Computed values

At the r2SCAN+rVV10 and r2SCAN level, CsAuO [I4/mmm, #139] shows a band center of the strongest IR absorption of 535 cm⁻¹, an IIR of the strongest band of 415 km/mol, a sum of infrared (IR) band intensities of 620 km/mol and a largest ωLO among the polar modes of 568 cm⁻¹.

According to DFT (r2SCAN), CaSnF6 [Fm-3m, #225] has a band center of the strongest IR absorption of 568 cm⁻¹, an IIR of the strongest band of 1300 km/mol, a sum of infrared (IR) band intensities of 2012 km/mol and a largest ωLO among the polar modes of 643 cm⁻¹.

At the DFT (r2SCAN) level, pseudowollastonite (calcium metasilicate) [C2/c, #15] shows a band center of the strongest IR absorption of 1062 cm⁻¹, an IIR of the strongest band of 738 km/mol, a sum of infrared (IR) band intensities of 3222 km/mol and a largest ωLO among the polar modes of 1171 cm⁻¹.

According to r2SCAN+U and HSE06, Ca3Mn2Si4O14 [C2/c, #15] has a band center of the strongest IR absorption of 926 cm⁻¹, an IIR of the strongest band of 1764 km/mol, a sum of infrared (IR) band intensities of 17123 km/mol and a largest ωLO among the polar modes of 1089 cm⁻¹.

According to DFT (r2SCAN), langasite-type Ba3Zn3(TeO6)(PO4)2 has a band center of the strongest IR absorption of 992 cm⁻¹, an IIR of the strongest band of 2397 km/mol, a sum of infrared (IR) band intensities of 13633 km/mol and a largest ωLO among the polar modes of 1099 cm⁻¹.

According to DFT (r2SCAN), K2Zr3OF12 [R-3m, #166] has a band center of the strongest IR absorption of 470 cm⁻¹, an IIR of the strongest band of 1280 km/mol, a sum of infrared (IR) band intensities of 6863 km/mol and a largest ωLO among the polar modes of 688 cm⁻¹.

According to r2SCAN+U and HSE06, Mn4Ta2O9 [P-3c1, #165] has a band center of the strongest IR absorption of 589 cm⁻¹, an IIR of the strongest band of 2776 km/mol, a sum of infrared (IR) band intensities of 13171 km/mol and a largest ωLO among the polar modes of 770 cm⁻¹.

At the DFT (r2SCAN) level, AgBiMo2O8 [I-4, #82] shows a band center of the strongest IR absorption of 726 cm⁻¹, an IIR of the strongest band of 4388 km/mol, a sum of infrared (IR) band intensities of 13382 km/mol and a largest ωLO among the polar modes of 878 cm⁻¹.